formula	case	functional	remark	shortest Zn–S bond length [angstrom]	longest Zn–S bond length [angstrom]	surface–adsorbate Zn–S bond length [angstrom]
zinc-blende ZnS(110) with one H₂S per outermost Zn, two thirds intact and one third as SH + H	surface Zn atom (bonded to 3 S, and to S of the adsorbate; 2.1 Å below the adsorbate-free surface's top heavy atom) beside reacted EtSH (bonded to the surface, from which H2S came loose), adsorbed at an areal density of 0.82/nm²	r2SCAN+rVV10	the surface is metastable, as it has a lower form; other products may be lower	2.29	2.34	2.44